Simulation summary

DFT (r2SCAN) run on orthorhombic Ni2BaB2O7 in Cmcm, no. 63 finished: magnetic moment = 0.0 μB per atom
DFT-PBE run on O3-VNaS2 in R-3m, no. 166, keeping the NaCrS2 lattice finished: magnetic moment = 0.5 μB per atom